{"formula": "Rh4CuGa3", "sg": "#166", "xc": "r²SCAN", "DOS at the Fermi level [per eV per atom]": 0.34}
{"formula": "Cu6ZnAl2", "sg": "C2/c", "xc": "r²SCAN", "DOS at the Fermi level [per eV per atom]": 0.22}
{"formula": "NiCu8Au2", "sg": "#12", "xc": "r²SCAN", "DOS at the Fermi level [per eV per atom]": 0.34}
{"formula": "LaNiRhSb2", "sg": "P4/nmm", "xc": "r²SCAN", "DOS at the Fermi level [per eV per atom]": 0.38}
{"formula": "TiTaNbW", "sg": "F-43m", "xc": "r²SCAN", "DOS at the Fermi level [per eV per atom]": 1.10}
{"formula": "Ni2IrZn6", "sg": "#164", "xc": "r²SCAN", "DOS at the Fermi level [per eV per atom]": 0.45}
{"formula": "CaMg3Zn3", "sg": "P63/m", "xc": "r²SCAN", "DOS at the Fermi level [per eV per atom]": 0.42}
{"formula": "NiCrTeO6", "sg": "#163", "xc": "r²SCAN+U", "DOS at the Fermi level [per eV per atom]": 0.040}
{"formula": "SrAg2Al", "sg": "P63/mmc", "xc": "r²SCAN", "DOS at the Fermi level [per eV per atom]": 0.46}
{"formula": "Sr3Pd3Si", "sg": "C2/m", "xc": "r²SCAN", "DOS at the Fermi level [per eV per atom]": 0.40}
{"formula": "MnPt5", "sg": "#12", "xc": "r²SCAN", "DOS at the Fermi level [per eV per atom]": 1.05}
{"formula": "Sc8IrGa3", "sg": "#186", "xc": "r²SCAN", "DOS at the Fermi level [per eV per atom]": 0.12}